DFT-HSE06 gives CoPtSi₄ (P4/mmm) (remark: doubtful: the cell and its end members may not have kept one structure) a mixing energy relative to CoSi₂ and PtSi₂ in the Fm3̄m structure of -19.86 meV/atom.